Calculated properties

Task: estimate the r2SCAN+rVV10 result for TiMnTe4 (C2/m) (under biaxial strain of -0.8% in the (100) plane).
Answer: theoretical energy gap 0.00 eV

Q: What does GGA-PBEsol give for ZnAuSb (P63mc) (under biaxial strain of +1.5% in the (0001) plane)?
A: The theoretical energy gap is 0.00 eV.

Q: What does HSE give for Cs4Li3AgTi2Te8 (C2) ((001) biaxial strain, ε∥ = +2%, ε⊥ = 0)?
A: The theoretical energy gap is 2.15 eV.

Task: estimate the GGA-PBEsol result for Ca2MgRhO6 (R-3) (-3.6% biaxial strain in the (0001) plane, other dimensions held) (remark: not the ground state).
Answer: theoretical energy gap 0.00 eV

Task: estimate the r2SCAN+D3(BJ) result for ordered GaTe0.5S0.5 (R3m).
Answer: theoretical energy gap 0.97 eV

Task: estimate the r²SCAN result for HfTiVTa2C5 (Pm) (under biaxial strain of +1.6% in the (001) plane).
Answer: theoretical energy gap 0.00 eV

Q: What does HSE give for Ag3AuHg2O8 (P-1) (uniaxially strained by +2% along [100])?
A: The theoretical energy gap is 1.99 eV.

Task: estimate the GGA-PBEsol result for Fe8Al2Si (C2/m) (spin-restricted).
Answer: theoretical energy gap 0.00 eV